Simulation summary

Hf2Nb2C3 in R-3m, #166, spin-orbit: if heavy / Eliashberg theory (on r²SCAN's linear response, with PBEsol's spin-orbit correction) / r2SCAN-based isotropic Migdal–Eliashberg critical temperature corrected for spin-orbit interaction where applicable 0.0 K / anisotropic Eliashberg Tc with the r2SCAN functional (incl. SOC correction, if any) 0.0 K / electron-phonon mass enhancement parameter λ 0.32 / ωln 33.3 meV / r2SCAN electronic specific heat coefficient γ, including any spin-orbit correction 5.18 mJ/(mol K²) / λ⟨ω²⟩ (r2SCAN, with any SOC correction) 729 meV²
ordered AlSb0.25As0.75 in P-43m, #215 / HSEsol / magnetization M 0.00 μB/atom
Hf3PtN in Cmcm, #63, (130)-oriented surface / r²SCAN / vacuum work function 3.92 eV
Pb2IClF2 in P4/nmm, #129, (001)-oriented surface / r²SCAN+rVV10 / E_surf 0.13 J m-2
ordered GaSb0.5P0.5 in I-42d, #122 / perturbation theory (r²SCAN) / ε∞ (AMSET input) 12.2
Hf2Zr3Ge4 in P21/c / r²SCAN / ρ 8.92 g cm⁻³ / energy relative to the most stable decomposition products 51 meV per atom / cohesive energy per atom 5.86 eV per atom / density of states at the Fermi level 0.58 per eV per atom
La3Pd4Zn4 in Immm, #71 / r²SCAN with the coupling to phonons / r2SCAN electronic specific heat coefficient γ, including any spin-orbit correction 18.74 mJ/(mol K²)
V3Mo in Fm-3m, #225 / r²SCAN / formation energy from the elements -0.07 eV per atom